Simulation summary

At the r2SCAN level, the V_N⁰ defect in La4Ca2As3N2 (I4/mmm, No. 139) (33-atom cell) shows a DOS within ~0.4 eV of EF of 0.331 states/eV per atom.
According to r2SCAN, the Mn_Mg⁰ defect (next to 2 Ga and 10 Mg) in GaMnMg14 (P-6m2, No. 187) (48-atom cell) has a DOS within ~0.4 eV of EF of 0.400 states/eV per atom, a near-EF spin polarization of -21.73 %, a net spin magnetisation per cell of 16.25 μ_B and a maximum local spin moment of 4.391 μ_B.
According to r2SCAN+D3(BJ), neutral antisite vanadium on the Ru sublattice in PdRuV6 (Pm-3, No. 200) (32-atom cell) has a DOS within ~0.4 eV of EF of 0.905 states/eV per atom.
According to mBEEF, GaAu2Te3 (Cc, No. 9) has a DOS within ~0.4 eV of EF of 0.375 states/eV per atom.
According to vdW-DF3-opt2, the Hf_Y defect in Cu2Rh3Y (P6/mmm, No. 191) (1 in 6) has a DOS within ~0.4 eV of EF of 0.937 states/eV per atom.
According to HSE03, the Mn_W defect (site 1 of 2) in Al2Mo3W3 (Pmm2, No. 25) (1 in 12) has a DOS within ~0.4 eV of EF of 0.402 states/eV per atom.
At the r2SCAN level, V2Te3 (R-3, No. 148) (remark: not the ground state) shows a DOS within ~0.4 eV of EF of 0.750 states/eV per atom, a near-EF spin polarization of 87.82 %, a frequency of the highest optical mode at Γ in the computed cell of 233.2 cm^-1 and a maximum local spin moment of 2.295 μ_B.
At the r2SCAN level, the V_Mo⁰ defect (site 3 of 3) in Mo5Nb (C2/m, No. 12) (36-atom cell) shows a DOS within ~0.4 eV of EF of 0.640 states/eV per atom.